DFT results

| compound | symmetry | case | method | remark | electron affinity [eV] | lab value |
|---|---|---|---|---|---|---|
| InAl4PAs4 | Cm | (010) surface, 8.1 Å film | DFT (LDA) | - | 4.22 | - |
| BeCd2ZnS4 (11-20) surface | No. 160 | t_film = 7.7 Å | vdW-DF2 | - | 4.48 | - |
| Cu2HgGeS3Se (010) surface | No. 8 | t_film = 11.7 Å | HISS | - | 4.56 | - |
| Zr2Pt3Se10 | No. 12 | nanosheet, 1-layer slab | DFT (LDA) | - | 4.83 | - |
| In2Ga4Te3Se3 | Cm | sheet, 2 layers | DFT (LDA) | doubtful | 4.38 | - |
| Mg2Cd2STe3 (010) surface | No. 8 | t_film = 4.4 Å | DFT-PBEsol | - | 3.35 | - |
| LaInO3 (11-20) surface | No. 194 | t_film = 7.6 Å | DFT-r2SCAN | - | 2.60 | - |
| Bi2O2S (100) surface | No. 58 | t_film = 5.7 Å | SOGGA | - | 3.90 | - |
| BeP2 (001) surface | No. 14 | t_film = 6.9 Å | PBEsol+D3(BJ) | - | 3.90 | - |
| B1 NaH (001) surface | - | t_film = 9.6 Å | DFT (LDA) | - | 1.17 | - |
| ZrSnSe4 | - | nanosheet | DFT-r2SCAN | doubtful | 4.55 | - |
| K2RuBr6 | C2/m | (001) surface, 11.8 Å film | DFT-r2SCAN | - | 5.45 | - |
| RbScS2 | - | (11-20) film, about 10 Å thick, with Na for the outermost Rb | HISS | - | 2.70 | - |
| KCaBr3 | R-3 | (11-20) surface, 7.6 Å film | WC | - | 2.39 | - |
| Al2SSe2 (010) surface | No. 44 | t_film = 11.3 Å | DFT-r2SCAN | - | 3.69 | - |
| K2TeBr4I2 (001) surface | No. 12 | t_film = 19.3 Å | DFT-HSE06 | - | 3.73 | - |
| 2H-BaNiO3 (11-20) surface | - | t_film = 11.2 Å | DFT-HSE06 | - | 3.41 | - |
| ZnTa2O6 (100) surface | No. 44 | t_film = 5.6 Å | DFT-HSE06 | - | 2.46 | - |
| BaCaGe | Pnma | (100) surface, 17.0 Å film | DFT-r2SCAN | - | 3.64 | - |
| Sn2GeSi (010) surface | No. 40 | film thickness: 12.1 Å, termination: H | DFT-HSE06 | - | 3.94 | - |
| InTaO4 (001) surface | No. 12 | t_film = 13.2 Å | DFT-r2SCAN | - | 5.69 | - |
| SrZnAsF (100) surface | No. 129 | t_film = 6.1 Å | DFT-PBEsol | - | 3.01 | - |
| ceria (CeO2) | No. 225 | (111) facet, t_film = 6.2 Å | DFT-HSE06 | - | 3.58 | CeO2 (Fm-3m): electron affinity = 4 eV (from conduction band minimum versus vacuum) |
| CsAu2F7 (001) surface | No. 15 | t_film = 12.6 Å | r2SCAN+D3(BJ)-ATM | - | 5.73 | - |